DFT results

ordered PdNiGe$_{0.5}$Si$_{1.5}$ (Pm, #6), uniaxial [001] strain of -0.75% by PBE => longest distance from Ge to its first shell of neighbours 2.697 Å, mean transverse strain 0.292 %
Sn$_3$Ni$_3$Si (Cm, #8) by PET-OMat-S (machine-learned potential) => volume 16.8 Å³/atom
ordered Ga$_{0.75}$Al$_{0.25}$P$_{0.5}$As$_{0.5}$ (I2$_1$2$_1$2$_1$, #24) by GFN1-xTB (tight binding) => volume 22.7 Å³/atom
Si4C3Ge (Cm) by PBE => shortest distance from Ge to its first shell of neighbours 2.247 Å, longest distance from Ge to its first shell of neighbours 2.264 Å
FeAl (Pm-3m), +0.8% biaxial strain in the (001) plane by revPBE => net magnetic moment 0.37 μB/atom
TiSiC$_2$ (P3m1, #156) by PBE => mean electron effective mass 0.87 m_e
Ni$_3$Pt$_2$RuSi$_3$ (Amm2, #38) by SevenNet-l3i5 (machine-learned potential) => formation energy -0.65 eV/atom
HfGe2Si3N8 (Pm), +1.6% biaxial strain in the (100) plane by PBEsol => lattice constant a 7.803 Å, lattice constant b 3.094 Å, lattice constant c 7.960 Å, density 5.055 g/cm³, mean distance to the nearest neighbour 1.788 Å, shortest distance from Hf to its first shell of neighbours 1.961 Å